Relaxed structures from a DFT study of the aqueous cleavage of the Ge-O bond of Ge(OH)3-OGe(OH)3 (a cluster model of GeO2) by F⁻; 6 further explicit waters

They can include metastable forms and fragments. Learned potentials proposed many of the starting structures.

The reactants' complex (1 F, 2 Ge, 18 H and 13 O atoms, charge -1, singlet), relaxed in B3LYP-D4 in a continuum of water:
34
pbc="F F F"
O 1.116 -1.364 -2.671
Ge -0.162 -1.349 -1.459
O -1.331 -0.029 -1.699
O -0.992 -2.893 -1.61
O 0.612 -1.175 0.149
Ge -0.026 -0.73 1.75
O -1.115 0.654 1.688
O -0.938 -2.154 2.311
O 1.359 -0.495 2.823
F 0.197 2.748 1.009
O -2.814 -2.938 0.374
O 2.295 1.065 -2.456
O -0.018 2.303 -1.497
O 2.42 1.862 1.939
O 3.201 0.079 -0.049
O -3.725 -0.439 -0.412
H 1.586 -0.483 -2.687
H -0.9 0.869 -1.624
H -1.686 -2.991 -0.897
H -0.627 1.499 1.433
H -1.335 -2.024 3.188
H 1.811 0.365 2.618
H -3.236 -2.075 0.145
H -2.214 -2.721 1.12
H 1.508 1.585 -2.172
H 2.729 0.814 -1.605
H -0.399 3.081 -1.931
H 0.071 2.538 -0.522
H 2.877 2.519 2.485
H 1.585 2.298 1.595
H 3.068 0.763 0.644
H 2.391 -0.466 0.016
H -4.41 -0.5 -1.094
H -2.895 -0.219 -0.901

The products' complex (1 F, 2 Ge, 18 H and 13 O atoms, charge -1, singlet), relaxed in B3LYP-D4 in a continuum of water:
34
pbc="F F F"
O -1.682 2.754 -1.837
Ge -0.64 1.408 -1.362
O -0.005 1.767 0.263
O 0.602 1.371 -2.615
O -1.538 -0.13 -1.356
Ge 1.942 -1.332 1.344
O 1.072 -0.745 2.871
O 0.514 -2.25 0.734
O 2.21 0.408 0.881
F 2.891 -1.784 -0.266
O -1.957 2.222 2.114
O -0.008 -2.375 -2.004
O 3.244 -2.254 2.196
O 2.231 -0.81 -2.627
O -3.595 3.052 0.075
O -1.923 -1.146 1.1
H -2.418 2.884 -1.181
H 0.807 1.238 0.504
H 1.202 0.582 -2.573
H -3.079 2.755 0.867
H 0.503 -2.386 -0.245
H 2.768 0.46 0.089
H -1.183 2.043 1.525
H -1.682 2.961 2.677
H 0.568 -1.466 3.278
H 0.776 -1.97 -2.426
H -1.761 -0.445 -0.434
H 3.107 -2.175 3.153
H 2.967 -0.83 -3.257
H 2.59 -1.132 -1.764
H -4.301 2.396 -0.028
H -0.607 -1.607 -1.862
H -1.039 -1.599 1.064
H -2.576 -1.862 1.102

An intermediate (1 F, 2 Ge, 18 H and 13 O atoms, charge -1, singlet), relaxed in B3LYP-D4 in a continuum of water:
34
pbc="F F F"
O -2.476 0.419 -0.464
Ge -1.022 -0.157 -1.314
O -1.225 -1.783 -1.994
O -0.761 0.876 -2.734
O 0.338 -0.118 -0.193
Ge 1.866 0.941 -0.176
O 1.824 0.949 1.632
O 1.027 2.271 -1.098
O 2.786 -0.334 -1.068
F 3.42 2.006 -0.128
O -1.384 3.12 0.099
O 1.571 -2.395 -2.549
O -2.237 -0.144 2.181
O -0.178 -1.989 1.666
O -0.587 2.042 2.562
O -1.629 -3.573 -0.009
H -1.947 2.354 -0.126
H -1.418 -2.465 -1.292
H -0.142 1.588 -2.465
H 2.585 1.445 1.973
H 1.648 2.988 -1.302
H 3.699 -0.051 -1.232
H -0.88 2.519 1.752
H -0.532 2.919 -0.349
H 0.611 -2.269 -2.417
H 1.986 -1.67 -2.033
H -2.443 0.178 0.505
H 0.564 -2.237 2.235
H 0.167 -1.312 1.025
H -1.589 -0.881 2.152
H -1.681 0.643 2.404
H 0.279 1.654 2.3
H -1.179 -4.408 -0.208
H -1.06 -3.124 0.664

An intermediate (1 F, 2 Ge, 18 H and 13 O atoms, charge -1, singlet), relaxed in B3LYP-D4 in a continuum of water:
34
pbc="F F F"
O -2.19 0.737 1.125
Ge -1.069 1.576 0.142
O -1.371 1.58 -1.611
O -0.848 3.287 0.603
O 0.621 0.84 0.339
Ge 2.35 1.453 -0.306
O 1.549 2.993 -0.77
O 2.99 1.228 1.353
O 2.36 0.063 -1.453
F 3.993 2.043 -0.945
O -2.872 -1.584 0.133
O 0.642 -1.961 -2.018
O -1.359 -0.222 3.423
O 0.696 -1.162 1.888
O -1.919 -0.963 -2.395
O -0.504 -3.004 0.293
H -2.661 -0.684 0.547
H -1.585 0.665 -1.942
H -0.004 3.579 0.2
H 2.18 3.598 -1.192
H 3.938 1.435 1.368
H 3.177 0.06 -1.978
H -1.017 -1.354 -2.343
H -3.769 -1.82 0.411
H 1.276 -1.228 -1.814
H 1.082 -2.519 -2.676
H -1.696 0.212 2.577
H 0.014 -0.898 2.557
H 0.663 0.007 0.966
H 0.274 -1.894 1.365
H -1.105 0.511 4.004
H -2.36 -1.258 -1.566
H -0.078 -2.719 -0.547
H -1.4 -2.596 0.261
